With r2SCAN, we obtain for Ac1 Ba2 O6 Rh1 in C2/m, monoclinic an ω_p of 0.81 eV, an rms electron group velocity at E_F of 1.18 ×10⁵ m/s, a ρ_0 × λ of 97.5 ×10⁻¹⁶ Ω m², a lowest free-carrier plasma energy of 0.59 eV, a highest plasma frequency ω_p in any direction of 1.02 eV and a ρλ along the most favorable axis of 69.4 ×10⁻¹⁶ Ω m².
Calculations on Sr2Zn4In3Ga in P-4m2 with r2SCAN yield an ω_p of 5.77 eV, an rms electron group velocity at E_F of 9.04 ×10⁵ m/s, a ρ_0 × λ of 13.8 ×10⁻¹⁶ Ω m², a lowest free-carrier plasma energy of 5.39 eV, a highest plasma frequency ω_p in any direction of 5.95 eV and a ρλ along the most favorable axis of 12.7 ×10⁻¹⁶ Ω m².